DFT (LDA) gives Ti$_3$TaAl$_4$ (C2) (remark: doubtful: it includes the strain energy of another functional's geometry) a formation energy per atom of -0.3 eV/atom.
vdW-DF-C09 gives MoAs$_2$ (molybdenum diarsenide) (Cmc2$_1$) (remark: doubtful: it includes the strain energy of another functional's geometry) a formation energy per atom of -0.2 eV/atom.
r2SCAN+rVV10 gives Mg6HgS6Se (R3m) a formation energy per atom of -1.5 eV/atom.
r2SCAN+rVV10 gives Pb4S3SeTe4 (P3m1) a formation energy per atom of -0.1 eV/atom.
DFT (PBEsol) gives ScHfAu$_4$ (P4/mmm) a formation energy per atom of -0.8 eV/atom.
DFT (r2SCAN) predicts that Al$_4$Se$_3$O$_2$ (C2/m) has a formation energy per atom of -1.4 eV/atom.
rev-vdW-DF2 gives ordered GaInTe$_{0.5}$S$_{1.5}$Se (P1) (remark: doubtful: it includes the strain energy of another functional's geometry) a formation energy per atom of -0.5 eV/atom.
rev-vdW-DF2 predicts that MgLaPd$_2$Ge (I$\bar{4}$m2) has a formation energy per atom of -0.7 eV/atom.
DFT (LDA) predicts that CuIn$_2$ (Fm$\bar{3}$m) has a formation energy per atom of 0.0 eV/atom.
DFT (r2SCAN) gives Ca$_3$MgC$_8$ (Immm) a formation energy per atom of 0.0 eV/atom.
DFT (PBEsol) predicts that Mg4S5O3 (R3) has a formation energy per atom of -1.3 eV/atom.
PET-OMat-S (machine-learned potential) predicts that Al$_5$N$_2$P$_2$Sb (R3m) has a formation energy per atom of -0.4 eV/atom.
DFT (LDA) gives Ga7P4Sb3 (R3m) (remark: doubtful: it includes the strain energy of another functional's geometry) a formation energy per atom of -0.2 eV/atom.
hybrid DFT (HSE06) predicts that In$_2$BNP$_2$ (Cm) has a formation energy per atom of -0.1 eV/atom.
RPA@r2SCAN predicts that WC-type molybdenum phosphide has a formation energy per atom of -0.7 eV/atom.
hybrid DFT (HSE06) gives HfV$_2$O$_4$ (Imma) a formation energy per atom of -2.9 eV/atom.
PET-OMAD-S (machine-learned potential) predicts that VW$_2$B$_2$ (P4/mbm) has a formation energy per atom of -0.6 eV/atom.
DFT (LDA) gives BaAgGaSn$_2$ (I$\bar{4}$m2) (remark: doubtful: it includes the strain energy of another functional's geometry) a formation energy per atom of -0.4 eV/atom.
DFT (PBEsol) predicts that Mg$_2$ScSn (P4/mmm) has a formation energy per atom of -0.4 eV/atom.
hybrid DFT (HSE06) predicts that IrAgZn$_4$Si$_2$ (P$\bar{6}$m2) (remark: doubtful: it includes the strain energy of another functional's geometry) has a formation energy per atom of -0.1 eV/atom.
SCAN gives LiGaC (F$\bar{4}$3m) a formation energy per atom of 0.1 eV/atom.
DFT (PBEsol) predicts that ordered InP$_{0.6}$Sb$_{0.4}$ (R3m) has a formation energy per atom of -0.1 eV/atom.
TPSS predicts that SrIr$_2$As$_2$ (I4/mmm) has a formation energy per atom of -0.6 eV/atom.
vdW-DF-cx predicts that LiNO3 (R32, no. 155) has a formation energy per atom of -1.2 eV/atom. When LiNO3 (trigonal, R-3c) is measured, the formation enthalpy is -482.3 kJ/mol, or -0.9997 eV/atom (298 K).
SevenNet-0 (machine-learned potential) gives AuCdAlS3 (Cm) a formation energy per atom of -0.6 eV/atom.
hybrid DFT (HSE06) predicts that Cu$_5$Ge (Cmmm) has a formation energy per atom of 0.0 eV/atom.
hybrid DFT (HSE06) predicts that Hf2ZrN (Immm) (remark: doubtful: it includes the strain energy of another functional's geometry) has a formation energy per atom of -0.9 eV/atom.
optB86b-vdW gives ordered Sr$_{0.5}$Ca$_{0.5}$Sn$_2$Se$_3$ (C2/m) a formation energy per atom of -1.0 eV/atom.
MS0 predicts that Sc$_3$NiIn$_2$ (P4/mmm) (remark: doubtful: it includes the strain energy of another functional's geometry) has a formation energy per atom of -0.5 eV/atom.
DFT (r2SCAN) predicts that ZrInSeS (R3m) has a formation energy per atom of -1.2 eV/atom.
DFT (LDA) gives Ir$_4$NiAu (P4/mmm) a formation energy per atom of 0.2 eV/atom.
hybrid DFT (HSE06) predicts that YSc$_3$Pd$_4$ (P4/mmm) (remark: doubtful: it includes the strain energy of another functional's geometry) has a formation energy per atom of -1.0 eV/atom.